Simulation summary

AlAgGeSe4 in I-4, no. 82 was studied in r2SCAN, where its formation enthalpy equals -0.56 eV atom⁻¹. Zn2CdMg2Te5 in C2, no. 5 was studied in HSE06, where its formation enthalpy equals -0.77 eV atom⁻¹. Ca3Ta4O12 in Im-3m was studied in r2SCAN, where its formation enthalpy equals -3.15 eV atom⁻¹. Nb4Ni3 in P6/mmm was studied in r2SCAN, where its formation enthalpy equals -0.18 eV atom⁻¹. Within r2SCAN, In4CdSr in Cmcm, no. 63 is found to have a formation enthalpy of -0.31 eV atom⁻¹. Ru2La5 in C2/c, no. 15 was studied in r2SCAN, where its formation enthalpy equals -0.29 eV atom⁻¹. Within r2SCAN, HfCuCsSe3 in Cmcm, no. 63 is found to have a formation enthalpy of -1.31 eV atom⁻¹. Within r2SCAN, TaCu3Te2Se2 in Cmm2, no. 35 is found to have a formation enthalpy of -0.46 eV atom⁻¹.